Calculated properties

r2SCAN+U predicts that ZnVO(PO4) [C2/c] has an atomic volume of 11.5 Å³ per atom.
r2SCAN meta-GGA gives Al<sub>9</sub>NaNi<sub>2</sub> [P6/mmm] a calculated density of 3.08 g/cm^3, an energy above the lowest-energy combination of other phases of -25 meV/atom, a cohesive energy per atom of 3.86 eV atom⁻¹ and a density of states at the Fermi energy of 0.23 per eV per atom.